We ran PET-MAD-S 1.6 (machine-learned potential) on a neutral Ba vacancy in BaCaAu2Sb2 (P-3m1) (24-atom cell, from the pure elements) and found that its formation enthalpy is 3.99 eV. When a neutral mercury-on-zinc antisite (Hg_Zn) in Cd₂HgZnS₄ (#25) (relative to the pure elements, supercell of 32 atoms) is calculated with PBEsol, the formation enthalpy is 1.23 eV. When a neutral missing cobalt atom (V_Co) in Ru₂CoNi (#187) (relative to the pure elements, supercell of 36 atoms) is calculated with r²SCAN (remark: doubtful), the formation enthalpy is 2.10 eV. When a neutral missing aluminum atom (V_Al) (site 1 of 4) in Al₇As₄Sb₃ (#44) (relative to the pure elements, supercell of 28 atoms) is calculated with SOGGA, the formation enthalpy is 2.96 eV.